We ran r2SCAN on the (101) surface of Gd3B2N4 [Immm] and found that its vacuum work function is 2.74 eV.